According to DFT-r2SCAN, an interstitial Ar atom in titanium monocarbide (No. 225) (alternative low-energy site, Ar kicks out a host C atom and occupies its site, coordinated by 6 Ti and 13 C, 0.06 Å from the nearest ideal C position, with host C displaced off-lattice) (remark: not checked against measurements; the lowest interstitial has a host atom off its site, which may take a high barrier to reach) has an energy relative to the most stable r2SCAN site (Ar with 6 Ti and 4 C neighbors, host C displaced off the lattice sites) excluding zero-point energy of 0.14 eV.